First-principles data

Calculations on the reaction Si-O + HF → Si-F + H-O of one molecule with one Si-O bond in carbon-doped oxide (SiCOH) with one CH3 for every three Si (amorphous Si₃₀C₁₀O₅₅H₃₀ model) (at one 1.62 Å bond picked as typical, with the attacked Si bonded to 4 O, and the leaving O to 2 Si at an angle of 132° to the bond) with PBE0-D3(BJ) on r2SCAN+rVV10 geometries (remark: the glass is a bond-switching model) yield a theoretical zone-centre energy gap of the cell prior to the molecule's arrival of 7.95 eV, a theoretical zone-centre energy gap of the cell before the neighbouring molecule reacts of 7.92 eV and a theoretical Γ-point electronic gap of the cell in the reaction's final state of 8.06 eV.